DFT (r2SCAN) predicts that an ordered alloy formed by replacing 1 out of every 16 Si atoms with As in Si (space group Fd-3m, no. 227) (electrically neutral F-43m cell of Si15As, tensile test along [111], fully relaxed apart from the imposed strain) has a Si-As bond length (most elongated bond of this type) under a tensile strain of 12.5% of 2.780 Å, a Si-As bond length (most elongated bond of this type) under a tensile strain of 15% of 2.910 Å, a Si-As bond length (most elongated bond of this type) under a tensile strain of 17.5% of 3.047 Å, a Si-As bond length (most elongated bond of this type) under a tensile strain of 20% of 3.201 Å and a Si-As bond length (most elongated bond of this type) under a tensile strain of 22.5% of 3.437 Å.